Simulation summary

Na₃MnRh₃O₈ (space group No. 166) by r2SCAN+U shifted to the HSE06 gap -> calculated offset of the absorption onset above the band gap 0.05 eV, absorption threshold for vertical transitions at α = 10 μm⁻¹ 2.94 eV, direct absorption coefficient at 589 nm 0.00 per μm, ideal solar cell efficiency for a 0.5 μm thick absorber with direct absorption only 11.7 %